Computed values

With MACE-MPA-0 (machine-learned potential), we obtain for Nb4CN3 (space group Pmm2) a ΔE vs. Fmm2 order of -5.512 meV per atom. Calculations on ordered In0.25Ga0.25Al0.5As0.5Sb0.5 (space group Cc) with PBEsol (remark: doubtful: it includes the strain energy of another functional's geometry) yield a ΔE vs. Fmm2 order of -4.312 meV per atom.